When a (210)-oriented surface of P1 Ru2 in Pnma (top layer RuP, then Ru) is calculated with r2SCAN, the work function is 4.76 eV.
We ran r2SCAN on a (110)-oriented surface of E-Mg$_3$Cr$_2$Al$_{18}$ (top layer Mg$_2$CrAl$_4$, then 5 Al) and found that its work function is 4.14 eV.
We ran r2SCAN on a (100)-oriented surface of Y1 Zn3 in Pnma (top layer Zn, then Zn) and found that its work function is 3.66 eV.
We ran r2SCAN on a (10$\bar{1}$0)-oriented surface of Ca1 Zn5 in P6/mmm (top layer Zn, then 2 Zn) and found that its work function is 4.18 eV.
When the (100) surface of UFeGa5 in P4/mmm (ending in UFeGa2 over 3 Ga) is calculated with r2SCAN, the work function is 3.94 eV.
When the (10-10) surface of Sr3Al2NbO9 in P-3m1 (ending in half a plane of O over SrAlO, 2 O and SrNbO) is calculated with r2SCAN, the work function is 5.81 eV.
When a (1110)-oriented surface of Al15 Au1 Cu4 La5 in I4mm (top layer Cu$_4$Au, then La$_5$Al$_{10}$) is calculated with r2SCAN, the work function is 3.77 eV.
When the (011) surface of Ag2AlF6 in P21/c (ending in F over AgF, F and AgF2) is calculated with r2SCAN, the work function is 7.15 eV.